{"formula": "lanthanum orthoantimonate (001) surface", "sg": "I4_1/a", "case": "11.6 Å film", "xc": "HSE06", "calculated bandgap [eV]": 4.6}
{"formula": "MgCu3Ga2", "sg": "P63/mmc", "case": "(10-10) surface, 7.2 Å film", "xc": "HSE06", "calculated bandgap [eV]": 0.0}
{"formula": "LaZnPO", "sg": "P4/nmm", "case": "(101) surface, 10.9 Å film", "xc": "HSE06", "calculated smallest direct gap [eV]": 1.841, "lab value": "bulk LaZnPO (P4/nmm): band gap 1.5 eV (approximate)"}
{"formula": "Sn17GaAg9", "sg": "I4mm", "xc": "r2SCAN", "a [angstrom]": 9.475, "lattice parameter c [angstrom]": 14.13}
{"formula": "PtCoCa2N", "sg": "P4/mmm", "case": "neutral Co on the Pt site, 30-atom cell, from the pure elements", "xc": "PBEsol", "formation energy [eV]": 2.6}
{"formula": "In4SbSe3", "sg": "I4/mmm", "case": "neutral Se vacancy (site 1 of 2), 32-atom cell", "xc": "HSE06", "D(E) averaged from about 0.4 eV below to about 0.4 eV above E_F [states/eV per atom]": 0.260}
{"formula": "MoW2Te6", "sg": "P-6m2", "case": "Nb substituting for Mo, 1 in 4", "xc": "MACE-MPA-0 (machine-learned potential)", "remark": "doubtful: it includes the strain energy of another functional's geometry", "energy of substitution [eV]": -0.3}
{"formula": "Mo2WSn2S10", "sg": "Cm", "case": "atomically thin sheet, 1 layer", "xc": "LDA", "electron affinity [eV]": 5.6}
{"formula": "Co12CuPd3", "sg": "P-6m2", "xc": "r2SCAN", "net magnetic moment μ [μB/atom]": 1.4}
{"formula": "Co3Ti2Y (110) surface", "sg": "P4/mmm", "case": "10.5 Å film", "xc": "PBEsol", "D(E) averaged from about 0.2 eV below to about 0.2 eV above E_F [states/eV per atom]": 0.915}
{"formula": "Zn2Rh4TiMg", "sg": "P4/mmm", "case": "Ga substituting for Zn (site 1 of 2), 1 in 8", "xc": "HSE06", "D(E) averaged from about 0.4 eV below to about 0.4 eV above E_F [states/eV per atom]": 0.273}
{"formula": "Al6PAsSb4", "sg": "P1", "case": "neutral P self-interstitial, 48-atom cell", "xc": "N12", "total spin moment m_s of the cell [μB]": 1, "largest local magnetic moment (spin contribution) [μB]": 0.247}
{"formula": "AuAgSb", "sg": "F-43m", "case": "(110) surface, 13.6 Å film", "xc": "optB88-vdW", "workfunction [eV]": 4.9}
{"formula": "LaAt3", "case": "I substituting for At (2-fold site) in a sheet, 1 in 24", "xc": "HSE06", "remark": "doubtful: it includes the strain energy of another functional's geometry", "energy of substitution [eV]": 0.1}
{"formula": "La2BaO4", "sg": "Cmcm", "xc": "r2SCAN", "a [angstrom]": 3.632, "lattice parameter b [angstrom]": 12.04, "lattice parameter c [angstrom]": 11.79}
{"formula": "SrBiO3", "sg": "R3", "case": "neutral Sr vacancy (site 1 of 2), 30-atom cell, from the pure elements", "xc": "rSCAN", "remark": "doubtful: it includes the strain energy of another functional's geometry", "formation energy [eV]": 7.7}
{"formula": "GaCoSc2", "sg": "Fm-3m", "xc": "r2SCAN+rVV10", "remark": "not the ground state; doubtful: the average over energy may be far from the value at the Fermi level itself, and can even change the other way", "D(E) averaged from about 0.4 eV below to about 0.4 eV above E_F [states/eV per atom]": 0.461}
{"formula": "CuTi3", "sg": "Pm-3n", "case": "neutral Ti on the Cu site, 32-atom cell", "xc": "SOGGA", "D(E) averaged from about 0.4 eV below to about 0.4 eV above E_F [states/eV per atom]": 1.364}
{"formula": "Cu2CaAs2 (11-20) surface", "sg": "P-3m1", "case": "6.0 Å film", "xc": "r2SCAN+SOC", "workfunction [eV]": 4.2}
{"formula": "huntite-type Al3YbB4O12", "case": "neutral Al vacancy, 40-atom cell", "xc": "PBEsol", "remark": "4f levels left out; 4f moments left out", "total spin moment m_s of the cell [μB]": 3, "largest local magnetic moment (spin contribution) [μB]": 0.317}
{"formula": "Pt5Ti3", "sg": "P4/mmm", "case": "neutral Pt vacancy (next to 5 Pt and 5 Ti), 32-atom cell, Pt-rich", "xc": "rSCAN", "remark": "doubtful: it includes the strain energy of another functional's geometry", "formation energy [eV]": 1.9}
{"formula": "InGa4P2As3", "sg": "I-4m2", "xc": "PBEsol", "m_e* [m0]": 0.04}
{"formula": "Cu3Au-type Ir3Ta", "case": "In substituting for Ir, 1 in 24", "xc": "PBEsol", "energy of substitution [eV]": 1.9}
{"formula": "Mn4GeS8 (001) surface", "sg": "F-43m", "case": "9.3 Å film", "xc": "r2SCAN", "D(E) averaged from about 0.2 eV below to about 0.2 eV above E_F [states/eV per atom]": 0.345, "spin polarization near E_F [%]": 85.22, "largest local magnetic moment (spin contribution) [μB]": 3.821}
{"formula": "FeGeOSe", "sg": "Pca2_1", "xc": "BEEF-vdW", "remark": "not the ground state", "calculated bandgap [eV]": 0.0}
{"formula": "wolframite indium orthotantalate", "sg": "P2/c", "case": "Ir substituting for Ta, 1 in 4", "xc": "PBEsol", "energy of substitution [eV]": 8.6}
{"formula": "Sn3As2S6", "sg": "P-3", "case": "(10-11) surface, 8.8 Å film", "xc": "MACE-MPA-0 (machine-learned potential)", "surface energy σ [J/m²]": 0.1}
{"formula": "Ba2AgZn3Sn4", "sg": "P-4m2", "case": "neutral Sn vacancy (site 3 of 3), 30-atom cell", "xc": "PBEsol", "D(E) averaged from about 0.4 eV below to about 0.4 eV above E_F [states/eV per atom]": 0.390}
{"formula": "Co4WTi5", "sg": "P4/mmm", "xc": "SevenNet-l3i5 (machine-learned potential)", "Voigt–Reuss–Hill shear modulus [GPa]": 22.42, "VRH Young's modulus [GPa]": 64.36, "elastic stiffness c11 [GPa]": 202.4, "elastic stiffness c12 [GPa]": 144.8, "elastic stiffness c13 [GPa]": 151.2, "elastic stiffness c33 [GPa]": 193.3}
{"formula": "Nb5Ir4Zn", "sg": "P4/mmm", "xc": "BEEF-vdW", "D(E) averaged from about 0.4 eV below to about 0.4 eV above E_F [states/eV per atom]": 0.814}
{"formula": "Sc4CSe2S", "sg": "Cmmm", "xc": "WC", "remark": "doubtful: it includes the strain energy of another functional's geometry", "mixing enthalpy with respect to Cmmm Sc4CSe3 and Cmmm Sc4CS3 [meV/atom]": 62.44}
{"formula": "ZnAgSc4 (110) surface", "sg": "P4/mmm", "case": "9.2 Å film", "xc": "r2SCAN", "surface energy σ [J/m²]": 1.2}